DFT results

Compound  System  Functional  Remark  Result
RhCl on Cl/Rh(111) at an Cl precoverage of 6.0 atoms/nm²  1.01 nm² cell  rev-vdW-DF2  this method missed its lab check on clean surfaces; an adsorbed state may be short-lived  formation energy w.r.t. Rh(s) + HCl(g) + H2(g) 1.02 eV; ΔE_ads relative to the clean surface (positive = weaker adsorption) 0.78 eV
amorphous-phase HfSiO4  reaction Si-O + H2O → Si-OH + H-O of one molecule with one Si-O bond, at one 1.62 Å bond picked as typical, with the attacked Si bonded to 4 O, and the leaving O to 2 Si at an angle of 140° to the bond  rev-vdW-DF2 on r2SCAN+rVV10 geometries  the same calculation in r2SCAN+rVV10 missed its lab check on reaction energies; a learned potential made the glass; other bonds change too; the search is unsure in glasses with a metal  energy change on reaction, starting from the free gas and the gas-free glass (negative when favoured) 0.26 eV